Calculated properties

Task: estimate the r²SCAN result for neutral V(Pt) in LaPt [#63] (simulation box of 24 atoms).
Answer: average outward relaxation of the first-neighbor shell around the defect 0.040 Å and maximum host-atom displacement 0.123 Å